{"formula": "ilmenite-type magnesium titanate", "xc": "PBE", "isotropic shear modulus [GPa]": 83.8, "isotropic Young's modulus [GPa]": 214, "isotropic Poisson's ratio": 0.277, "elastic constant C11 [GPa]": 311, "elastic constant C12 [GPa]": 131, "elastic constant C13 [GPa]": 80.2}
{"formula": "cobalt chromite spinel", "xc": "PBE0", "remark": "of the electrons alone, at long wavelengths", "refractive index": 2.16, "birefringence": 0.000}